DFT results

| Crystal | System | Functional | Remark | Energy of the transition state less that on the clean surface, both relative to the gas [eV] |
|---|---|---|---|---|
| MoO2Br2* → MoO2Br* + Br* on Mo(110) precovered with 14.3 Zn/nm² | supercell area of 1.12 nm² | r2SCAN+rVV10//rev-vdW-DF2 | the same calculation in rev-vdW-DF2 missed its lab check on clean surfaces' barriers; the barrier may be far too high, as the path may not begin at the reactant's lowest pose; DFT didn't follow the whole path; it binds differently on the clean surface | 4.41 |
| elementary step H2* → 2H* on Ir(111) with a B precoverage of 23.3 × 10¹⁴ atoms/cm² | supercell area of 1.03 nm² | rev-vdW-DF2 | this method missed its lab check on clean surfaces' barriers; the search may have missed a lower arrangement of the layer; the clean surface's value is doubtful | 0.21 |
| reaction Rh(CH2CHCHCH2)(Cp)* → Rh(CH2CHCCH2)(Cp)* + H* on Rh(211) precovered with 11.2 H per nm² | supercell area of 1.78 nm² | r2SCAN+rVV10//rev-vdW-DF2 | the same calculation in rev-vdW-DF2 missed its lab check on clean surfaces' barriers; the slab's lower magnetic state isn't used; it binds differently on the clean surface | 0.45 |
| reaction RuCp2* → Ru(Cp)* + (Cp)* on Ru(0001) precovered with 10.1 O per nm² | supercell area of 1.59 nm² | rev-vdW-DF2 | this method missed its lab check on clean surfaces' barriers; DFT didn't follow the whole path; it binds differently on the clean surface; the clean surface's value is doubtful | 1.12 |
| elementary step Al(CH3)2Cl* → Al(CH3)2* + Cl* on the Al-terminated (001) surface of θ-phase CuAl2 at a preadsorbed N coverage of 10.9 nm⁻² | supercell area of 1.46 nm² | rev-vdW-DF2 | this method missed its lab check on clean surfaces' barriers; the surface itself rearranges; may include a further rebuilding of the surface; it binds differently on the clean surface | -0.39 |
| reaction NH* + O* → OH* + N* on Si-terminated CoSi2(111) precovered with 5.4 SiCl per nm² | supercell area of 1.12 nm² | rev-vdW-DF2 | this method missed its lab check on clean surfaces' barriers; only an estimate, as no saddle converged; the top lies below the separated reactants or products | -0.10 |
| reaction AlH3(N(CH3)3)* → AlH3* + N(CH3)3* on Al/Ni-terminated NiAl(110) precovered with 1.8 (Cp) per nm² | supercell area of 1.64 nm² | r2SCAN+rVV10//rev-vdW-DF2 | the same calculation in rev-vdW-DF2 missed its lab check on clean surfaces' barriers; only an estimate, as no saddle converged; the clean surface's cell may differ in width; the clean surface's value is doubtful | 0.34 |
| reaction Mo(PF3)6* → Mo(PF3)5* + PF3* on Si-terminated tetragonal MoSi2(112) precovered with 15.7 Si per nm² | supercell area of 1.65 nm² | r2SCAN+rVV10//rev-vdW-DF2 | the same calculation in rev-vdW-DF2 missed its lab check on clean surfaces' barriers; the surface itself rearranges; the layer rearranges into a lower form than its reference; the search may have missed a lower arrangement of the layer; the layer is metastable; the clean surface's cell may differ in width | -0.88 |